Calculated properties

4H-SiC, silicon-site magnesium paired with silicon-site vanadium, 4H polytype, charge +1, spin 1, on the hexagonal site of Si and the quasi-cubic site of Si, about Cs symmetry, nucleus: C with 3 Si at 1.85 to 1.86 Å and 1 Mg at 2.16 Å, 3.41 Å from the atom with the most spin / DD-PBE0 on HSE06 geometries / isotropic ¹³C hyperfine coupling a: 16.7 MHz / axial ¹³C hyperfine coupling b (A∥ = a + 2b): 15.7 MHz / net spin on the atom (in its Voronoi cell): 0.335 electrons
C (Fd-3m), O on C's site next to a vacancy of C, charge +1, spin 1/2, about Cs symmetry, nucleus: C with 4 C at 1.53 to 1.55 Å, 2.42 Å from the atom with the most spin, mean of 2 alike, the lower in isotropic coupling's size of 2 such / DD-PBE0 on HSE06 geometries (remark: may be spin-contaminated) / isotropic ¹³C hyperfine coupling a: 27.8 MHz / axial ¹³C hyperfine coupling b (A∥ = a + 2b): 4.44 MHz / net spin on the atom (in its Voronoi cell): 0.034 electrons
wurtzite AlN (P63mc), C on N's site next to Mg on Al's site, charge +1, spin 1/2, about C1 symmetry, nucleus: C with 1 N at 1.59 Å, 3 Al at 1.93 to 2.25 Å and 1 Mg at 2.37 Å, part of the defect and with the most spin / DD-PBE0 on HSE06 geometries (remark: this charge is never the stable one) / isotropic ¹³C hyperfine coupling a: 62.4 MHz / axial ¹³C hyperfine coupling b (A∥ = a + 2b): 61.3 MHz / net spin on the atom (in its Voronoi cell): 0.659 electrons